DFT results

When diffusion of the B_Ga-V_Ga complex in gallium nitride (GaN) (-3 charge state) is calculated with CCSD(T) embedded in RPA+ (remark: this method missed its lab check), the three-dimensional diffusion barrier is 2.21 eV.

When Al_Mg in BiMg₂O₂(PO₄) in Pnma (site 4c at 0.4 0.25 0.19) is calculated with r²SCAN with HSE06 band edges (remark: further charges may be stable), the trap level E_t − E_v (0/+) is 3.90 eV and the trap depth E_c − E_t (0/+) is 1.18 eV.

When Zr_Sc in scandium vanadate (ScVO₄) in Cmcm is calculated with r²SCAN with HSE06 band edges (remark: further charges may be stable), the zero-phonon line energy E_ZPL for capture of a hole by the defect with charge 0 is 3.74 eV, the lattice relaxation energy for hole capture by the 0 charge state is 0.98 eV, the mean phonon energy ħω for hole capture at q = 0 is 94 meV, the Huang–Rhys factor (lower bound) for hole capture in the 0 charge state is 10.5, the classical hole capture barrier from the configuration coordinate diagram (initial charge 0) is 1.93 eV and the emission peak energy for radiative hole capture in charge state 0 is 2.75 eV.

When Cdᵢ in cadmium palladium fluoride (CdPdF₆) in R3̄ is calculated with r²SCAN with HSE06 band edges (remark: further charges may be stable), the zero-phonon line energy E_ZPL for capture of a hole by the defect with charge +1 is 2.42 eV, the lattice relaxation energy for hole capture by the +1 charge state is 1.09 eV, the mean phonon energy ħω for hole capture at q = +1 is 48 meV, the Huang–Rhys factor (lower bound) for hole capture in the +1 charge state is 22.6, the classical hole capture barrier from the configuration coordinate diagram (initial charge +1) is 0.40 eV and the emission peak energy for radiative hole capture in charge state +1 is 1.33 eV.

We ran r²SCAN on neutral V_Si in barium disilicate (BaSi₂O₅) in Pnma (Si-rich) and found that its ΔM_tot is 0.0 Bohr magnetons.

We ran DD-RSH-CAM on F vacancy in Ag2Zn3F8 in C2/m (site 8j at 0.1 0.22 0.19) and found that its trap level E_t − E_v (−/+) is 5.36 eV and its trap depth E_c − E_t (−/+) is 1.65 eV.

When the (110) surface of rubidium manganese hydride (Rb₃MnH₅) in I4/mcm (a half layer of Rb₂H₂ termination above Rb, from the bulk band edges) is calculated with r²SCAN, the EA is 1.0 eV.

When the (111) surface of gallium silicide (GaSi₆₄) in P4̄3m (Ga termination above 16 Si and, on the other side, 16 Si termination above Si) is calculated with r²SCAN, the average surface energy of the two slab faces is 1.46 J m⁻² and the mean tensile surface stress τ (in-plane average) is 0.7 N/m.

When Ca vacancy in CaZr2TeO8 in Cmmm (in the growth that favours it most) is calculated with r²SCAN with HSE06 band edges (remark: further charges may be stable), the formation energy with the Fermi level at midgap is 2.60 eV.

We ran DD-RSH-CAM on Ge_P in silver phosphide (AgP₁₅) in P1̄ (site 2i at 0.37 0.55 0.63) and found that its trap level E_t − E_v (0/+) is 0.05 eV, its trap depth E_c − E_t (0/+) is 1.62 eV, its trap level E_t − E_v (−/0) is 0.70 eV and its trap depth E_c − E_t (−/0) is 0.97 eV.

When Te_As in calcium gallium arsenide (CaGa₂As₂) in P6₃/mmc is calculated with r²SCAN with HSE06 band edges (remark: further charges may be stable), the trap level E_t − E_v (−/+) is 0.43 eV and the trap depth E_c − E_t (−/+) is 0.05 eV.

We ran r²SCAN with HSE06 band edges on As_Ga in gallium aluminum arsenide (Ga₇AlAs₈) in F4̄3m (site 4a at 0 0 0) (remark: further charges may be stable) and found that its number of unpaired electrons in the +2 charge state is 0.00, its number of unpaired electrons in the +1 charge state is 1 and its number of unpaired electrons in the 0 charge state is 0.00.